First-principles data

## ordered In0.75Ga0.25N (space group No. 6), +1% biaxial strain parallel to (001)
DFT-PBE results
lattice constant a: 5.719 Å
lattice constant b: 3.520 Å
lattice constant c: 6.020 Å
density: 6.443 g/cm³
mean distance to the nearest neighbour: 2.085 Å
shortest distance from Ga to its first shell of neighbours: 1.985 Å

## Hf2O6PbSr (space group No. 123)
DFT-PBE results
lattice constant a: 4.144 Å
lattice constant c: 8.293 Å
density: 8.717 g/cm³
mean distance to the nearest neighbour: 2.240 Å

## SnWO5 (space group Pmn21)
DFT-PBE results
lattice constant a: 3.817 Å
lattice constant b: 3.893 Å
lattice constant c: 13.66 Å
density: 6.259 g/cm³
mean distance to the nearest neighbour: 1.900 Å
shortest distance from W to its first shell of neighbours: 1.788 Å

## RhCu2Al6 (space group C2/m), +2% uniaxial strain along [100]
DFT-PBE results
lattice constant a: 8.342 Å
lattice constant b: 5.884 Å
lattice constant c: 6.603 Å
density: 4.318 g/cm³
mean distance to the nearest neighbour: 2.507 Å
shortest distance from Al to its first shell of neighbours: 2.490 Å

## Ge4S2SeTe (space group No. 6), +2% biaxial strain parallel to (001)
rev-vdW-DF2 results
lattice constant a: 4.549 Å
lattice constant b: 3.951 Å
lattice constant c: 10.80 Å
density: 4.800 g/cm³
mean distance to the nearest neighbour: 2.514 Å
shortest distance from S to its first shell of neighbours: 2.419 Å

## RbKCa2F6 (space group Fm-3m)
DFT (r2SCAN) results
lattice constant a: 8.887 Å
density: 3.016 g/cm³
mean distance to the nearest neighbour: 2.406 Å

## AsGa3Sb2 (space group No. 156)
DFT-PBEsol results
lattice constant a: 4.223 Å
lattice constant c: 10.34 Å
density: 5.489 g/cm³
mean distance to the nearest neighbour: 2.547 Å
shortest distance from Sb to its first shell of neighbours: 2.610 Å
longest distance from Sb to its first shell of neighbours: 2.653 Å

## BaSrZr2O6 (space group Imm2), -2% biaxial strain in the (010) plane
DFT-PBEsol results
lattice constant a: 5.743 Å
lattice constant b: 8.343 Å
lattice constant c: 5.757 Å
density: 6.061 g/cm³
mean distance to the nearest neighbour: 2.164 Å
shortest distance from Ba to its first shell of neighbours: 2.609 Å

## ordered NiGe0.5Si0.5 (space group No. 31), uniaxial strain ε = +2% along [100]
DFT-PBE results
lattice constant a: 3.459 Å
lattice constant b: 5.292 Å
lattice constant c: 5.697 Å
density: 6.946 g/cm³
mean distance to the nearest neighbour: 2.323 Å
shortest distance from Ge to its first shell of neighbours: 2.366 Å

## Ga4AlP5 (space group Cm), -1% biaxial strain in the (001) plane
DFT-PBE results
lattice constant a: 12.78 Å
lattice constant b: 3.855 Å
lattice constant c: 9.541 Å
density: 3.718 g/cm³
mean distance to the nearest neighbour: 2.369 Å
shortest distance from Ga to its first shell of neighbours: 2.369 Å

## ordered Hf0.25Ti0.75Si (space group No. 11), -1.5% biaxial strain parallel to (001)
DFT-PBE results
lattice constant a: 6.548 Å
lattice constant b: 3.628 Å
lattice constant c: 10.26 Å
density: 5.920 g/cm³
mean distance to the nearest neighbour: 2.495 Å
shortest distance from Si to its first shell of neighbours: 2.369 Å

## BiSb3Te6 (space group R3m), -0.5% biaxial strain in the (0001) plane
PBE+D3(BJ) results
lattice constant a: 4.280 Å
lattice constant c: 60.20 Å
density: 6.991 g/cm³
mean distance to the nearest neighbour: 3.044 Å
shortest distance from Bi to its first shell of neighbours: 3.055 Å
longest distance from Bi to its first shell of neighbours: 3.228 Å

## Co2GeSi (space group P21), -1% uniaxial strain along [100]
DFT-PBEsol results
lattice constant a: 4.430 Å
lattice constant b: 4.489 Å
lattice constant c: 4.501 Å
density: 8.110 g/cm³
mean distance to the nearest neighbour: 2.317 Å
shortest distance from Co to its first shell of neighbours: 2.303 Å

## TlGaSeTe (space group P-6m2), -2.25% uniaxial strain along [1-100]
PBE+D3(BJ) results
lattice constant a: 4.034 Å
lattice constant c: 16.60 Å
density: 6.726 g/cm³
mean distance to the nearest neighbour: 2.681 Å
shortest distance from Se to its first shell of neighbours: 2.548 Å
longest distance from Se to its first shell of neighbours: 2.574 Å

## ordered Mg0.5Zn0.5O (space group No. 12), uniaxial strain ε = +2% along [001]
DFT-PBEsol results
lattice constant a: 9.910 Å
lattice constant b: 2.986 Å
lattice constant c: 5.290 Å
density: 5.241 g/cm³
mean distance to the nearest neighbour: 2.112 Å
shortest distance from Zn to its first shell of neighbours: 2.127 Å

## InGa4As5 (space group R3m), +1.6% uniaxial strain along [1-100]
DFT-PBE results
lattice constant a: 4.173 Å
lattice constant c: 50.52 Å
density: 5.076 g/cm³
mean distance to the nearest neighbour: 2.504 Å
shortest distance from Ga to its first shell of neighbours: 2.481 Å
longest distance from Ga to its first shell of neighbours: 2.538 Å